Simulation summary

Task: estimate the TM result for Ir2FeCr (space group P2/m) (2 + 2 superlattice) (remark: doubtful: it includes the strain energy of another functional's geometry).
Answer: ΔHf -0.11 eV atom⁻¹

Task: estimate the vdW-DF-cx result for InPdV4 (space group Cmmm).
Answer: density of electronic states g(E) within roughly 0.4 eV on either side of the Fermi level 0.966 states/eV per atom